First-principles data

With LAK on r2SCAN geometries, we obtain for an In atom (with a share of the trapped electrons; neighbours O at 2.08, 2.11, 2.12 and 2.63 Å; nearest metal In at 2.68 Å; 3.21 Å from the defect) at interstitial H (charge -1; as a hydroxyl; nearest metals Ga at 2.5 Å, Zn at 2.7 Å, In at 3.0 Å, In at 3.2 Å and Zn at 3.6 Å) in amorphous-phase InGaZnO4 (remark: such values missed their lab check, which had only other elements; a learned potential made the glass; metals trap two of the electrons, and in HSE06 such forms are almost never as stable as charge +1; includes a lasting rearrangement of the glass; the sign means little, as η is near 1) a quadrupole coupling C_Q of ¹¹⁵In of 219 MHz and a field-gradient asymmetry η of 0.99.